formula & case & theory & remark & substitutional palladium energy relative to the most stable palladium state there [eV] \\
\hline
diffusion of Pd along the coincidence interface between Ir(111) and Ti-terminated TiN(111) & 16:13 surface unit cells, twist angle 13.9°, in-plane strain in TiN of 0.8% and 0.8% & RPBE & the same calculation in r2SCAN missed its lab check; an idealized interface & 0.00 \\